DFT results

According to r2SCAN, Hf₃Rh₂CuGaAl₂ (space group #38) has an ε_1 at 633 nm of 1.5 and an imaginary permittivity ε″ at 633 nm of 24.
According to r2SCAN, Y₂AlS (space group #63) has an average Bader volume of Y of 17.2 Å³, an average Bader volume of Al of 29.4 Å³ and an average Bader volume of S of 28.7 Å³.
At the r²SCAN+U level, MnSeO₃ (space group #14) shows an average Bader charge of Mn of 1.60 e, an average Bader charge of Se of 2.05 e and an average Bader charge of O of -1.21 e.
At the r2SCAN level, NiCu (space group #141) shows a resistivity–mean free path product along the worst axis of 9.61 ×10⁻¹⁶ Ω m² and a spin polarization P of the electric current of 65 %.